Formula	System	Functional	Remark	Result
interstitial H in amorphous Ga-Zn oxide (Ga:Zn = 1:1)	162-atom sample no. 5	HISS + transition-state theory with r2SCAN prefactors	a learned potential made the glass; the activation energy is too high, to judge by measurements	effective activation energy of defect diffusion, charge state +1, 100 to 400 °C 1.05 eV; log10 of the diffusion pre-exponential factor D0 in cm²/s, charge state +1, 100 to 400 °C -2.2
V_O in amorphous In-Ga-Zn-O (In:Ga:Zn = 4:1:1 at. ratio)	174-atom supercell, sample 6	HSE06 + transition-state theory with r2SCAN prefactors	a learned potential made the glass; not checked against measurements	effective activation energy of defect diffusion, charge state +2, 100 to 400 °C 0.95 eV; log10 of the diffusion pre-exponential factor D0 in cm²/s, charge state +2, 100 to 400 °C -1.4
oxygen vacancy in amorphous InGaZnO4 (cooling rate 3 K/ps)	168-atom supercell, sample 5	HISS + transition-state theory with r2SCAN prefactors	a learned potential made the glass; not checked against measurements	effective activation energy of defect diffusion, charge state +2, 100 to 400 °C 1.54 eV; log10 of the diffusion pre-exponential factor D0 in cm²/s, charge state +2, 100 to 400 °C -2.3
V_O in amorphous In-Ga-Zn-O (In:Ga:Zn = 1:1:4 at. ratio)	156-atom supercell, sample 1	DD-PBE0 + transition-state theory with r2SCAN prefactors	a learned potential made the glass; not checked against measurements	effective activation energy of defect diffusion, charge state +2, 100 to 400 °C 1.72 eV; log10 of the diffusion pre-exponential factor D0 in cm²/s, charge state +2, 100 to 400 °C -1.5
V_O in amorphous In-Ga-Zn-O (In:Ga:Zn = 1:3:6 at. ratio)	154-atom supercell, sample 4	HSE06 + transition-state theory with r2SCAN prefactors	a learned potential made the glass; not checked against measurements; corrected for the glass's own relaxation	effective activation energy of defect diffusion, charge state +2, 100 to 400 °C 1.14 eV; log10 of the diffusion pre-exponential factor D0 in cm²/s, charge state +2, 100 to 400 °C -1.1
V_O in a-In-Ga-O (In:Ga = 1:1)	180-atom supercell, sample 4	HISS + transition-state theory with r2SCAN prefactors	a learned potential made the glass; not checked against measurements; corrected for the glass's own relaxation	effective activation energy of defect diffusion, charge state +2, 100 to 400 °C 1.99 eV; log10 of the diffusion pre-exponential factor D0 in cm²/s, charge state +2, 100 to 400 °C 0.0
an O vacancy in amorphous In-Zn oxide (In:Zn = 5:1)	174-atom sample no. 4	HISS + transition-state theory with r2SCAN prefactors	a learned potential made the glass; not checked against measurements; corrected for the glass's own relaxation	effective activation energy of defect diffusion, charge state +2, 100 to 400 °C 1.71 eV; log10 of the diffusion pre-exponential factor D0 in cm²/s, charge state +2, 100 to 400 °C -0.1
H_i in a-In-Ga-Zn-O (In:Ga:Zn = 2:1:3)	162-atom supercell, sample 2	r2SCAN + transition-state theory	a learned potential made the glass; the activation energy is too high, to judge by measurements	effective activation energy of defect diffusion, charge state +1, 100 to 400 °C 1.21 eV; log10 of the diffusion pre-exponential factor D0 in cm²/s, charge state +1, 100 to 400 °C -0.9
interstitial H in amorphous In-Ga-Zn oxide (In:Ga:Zn = 4:2:3)	168-atom sample no. 5	r2SCAN + transition-state theory	a learned potential made the glass; the activation energy is too high, to judge by measurements	effective activation energy of defect diffusion, charge state +1, 100 to 400 °C 1.48 eV; log10 of the diffusion pre-exponential factor D0 in cm²/s, charge state +1, 100 to 400 °C 0.0
interstitial H in amorphous Ga2O3	180-atom sample no. 3	r2SCAN + transition-state theory	a learned potential made the glass; the activation energy is too high, to judge by measurements	effective activation energy of defect diffusion, charge state +1, 100 to 400 °C 1.21 eV; log10 of the diffusion pre-exponential factor D0 in cm²/s, charge state +1, 100 to 400 °C -1.3
interstitial H in amorphous In-Ga-Sn oxide (In:Ga:Sn = 4:1:1)	155-atom sample no. 1	HSE06 (relaxed in HSE06) + transition-state theory with r2SCAN prefactors	a learned potential made the glass; the activation energy is too high, to judge by measurements	effective activation energy of defect diffusion, charge state +1, 100 to 400 °C 1.31 eV; log10 of the diffusion pre-exponential factor D0 in cm²/s, charge state +1, 100 to 400 °C -1.9
H_i in a-In-Ga-Zn-O (In:Ga:Zn = 2:1:2)	161-atom supercell, sample 1	r2SCAN + transition-state theory	a learned potential made the glass; the activation energy is too high, to judge by measurements	effective activation energy of defect diffusion, charge state +1, 100 to 400 °C 1.17 eV; log10 of the diffusion pre-exponential factor D0 in cm²/s, charge state +1, 100 to 400 °C -0.5
V_O in amorphous In-Ga-Zn-O (In:Ga:Zn = 2:3:1 at. ratio)	174-atom supercell, sample 8	HISS + transition-state theory with r2SCAN prefactors	a learned potential made the glass; not checked against measurements; the highest saddle's energy is only estimated; corrected for the glass's own relaxation	effective activation energy of defect diffusion, charge state +2, 100 to 400 °C 1.36 eV; log10 of the diffusion pre-exponential factor D0 in cm²/s, charge state +2, 100 to 400 °C -1.1
interstitial H in amorphous In-Zn oxide (In:Zn = 1:3)	153-atom sample no. 5	HISS + transition-state theory with r2SCAN prefactors	a learned potential made the glass; the activation energy is too high, to judge by measurements	effective activation energy of defect diffusion, charge state +1, 100 to 400 °C 1.33 eV; log10 of the diffusion pre-exponential factor D0 in cm²/s, charge state +1, 100 to 400 °C -1.6
interstitial H in amorphous In-Ga-Zn oxide (In:Ga:Zn = 1:3:2)	168-atom sample no. 3	r2SCAN + transition-state theory	a learned potential made the glass; the activation energy is too high, to judge by measurements	effective activation energy of defect diffusion, charge state +1, 100 to 400 °C 1.63 eV; log10 of the diffusion pre-exponential factor D0 in cm²/s, charge state +1, 100 to 400 °C -1.5
an O vacancy in amorphous In-Ga-Zn oxide (In:Ga:Zn = 3:1:1)	168-atom sample no. 1	HSE06 + transition-state theory with r2SCAN prefactors	a learned potential made the glass; not checked against measurements	effective activation energy of defect diffusion, charge state +2, 100 to 400 °C 1.50 eV; log10 of the diffusion pre-exponential factor D0 in cm²/s, charge state +2, 100 to 400 °C -0.1